First-principles data

Task: estimate the PBEsol result for the (100) face of Ni3Pt4Sn (I4/mmm, no. 139) (5.8 Å film) (remark: doubtful).
Answer: net moment 0.24 μB/atom

Task: estimate the PBEsol result for the (010) surface of SrVO3 (P21/m) (5.9 Å film).
Answer: net moment 0.20 μB/atom

Task: estimate the PBEsol result for a (100) film of Fe2O3 (about 10 Å thick, with V for the outermost Fe).
Answer: net moment 0.83 μB/atom

Q: What does HISS give for DyNi2Si2 (I4/mmm, no. 139)?
A: The net moment is 1.04 μB/atom.

Q: What does r2SCAN give for the (110) surface of MnGe4Se5 (I4) (12.3 Å film)?
A: The net moment is 0.50 μB/atom.

Task: estimate the AM05 result for the (110) surface of TaNb2Mn3 (P4/mmm) (4.3 Å film).
Answer: net moment 0.62 μB/atom

Q: What does PBEsol give for the (101) face of N2TeU2 (I4/mmm, no. 139) (11.0 Å film)?
A: The net moment is 0.80 μB/atom.

Task: estimate the HSE06 result for Co3FeMnNi2Pd (P-1, no. 2).
Answer: net moment 1.87 μB/atom